DFT results

Crystal & Space group & Case & Functional & Remark & Result \\
\hline
C$_4$GeSi$_4$Sn & P3m1 & neutral carbon vacancy (site 3 of 4), vs. pure elements, 30 atoms/cell & DFT-PBEsol & - & formation energy 2.66 eV \\
hcp rhenium & - & neutral vacancy, 36-atom supercell & DFT-PBE & - & density of states within about 0.4 eV of the Fermi level 0.920 states/eV per atom \\
GaSiGe2 & P1 & neutral Ga vacancy (next to 3 Ga, 4 Ge and 3 Si), 32-atom cell, from the pure elements & optB86b-vdW & doubtful: it includes the strain energy of another functional's geometry & formation energy 0.59 eV \\
TaWO4 & Cmmm & (100) surface, 10.5 Å film & PET-MAD-S 1.6 (machine-learned potential) & - & surface energy 1.70 J/m2 \\